PBEsol+DMFT run on Mg5Co (space group P4/mmm) finished: largest local d moment surviving at long times in the paramagnet = 0.377 Bohr magnetons, max. d-shell μ_inst = 1.312 Bohr magnetons, quasiparticle mass enhancement factor m*/m_b = 1.419